compound	space group	system	theory	remark	result
monoclinic ZrO2	P21/c	Ti on Zr's site next to Y on Zr's site, in its lowest form at each charge	DD-r2SCAN	the pair may not be bound; the supercell may bias an open shell's anisotropy; not checked against measurements	strain derivative of the defect formation energy, dE_f/dε, for biaxial tension in the (001) plane, q = -2, EF at the VBM -127 meV/%; strain sensitivity of the charged-state formation energy at the VBM, q = -2, uniaxial tensile stress along [100], signed per unit tensile strain -105 meV/%
MgO	Fm-3m	Ti on Mg's site next to a vacancy of O, in its lowest form at each charge	hybrid DFT (HSE06)	the supercell may bias an open shell's anisotropy; not checked against measurements	biaxial strain coefficient of the defect formation energy ((001) plane, tensile positive), lowest value over all orientations, charge state -1, Fermi energy at the valence-band edge -176 meV/%; maximum dE_f/dε over defect orientations for biaxial tensile strain in the (001) plane, q = -1, EF at the VBM -88 meV/%; strain derivative of the defect formation energy for uniaxial stress along [110] (tensile strain positive), charge state -1, EF at the VBM, minimum over defect orientations -84 meV/%; formation energy change per unit tensile strain under [110] uniaxial stress, highest value over orientations, q = -1, EF at the valence band maximum -42 meV/%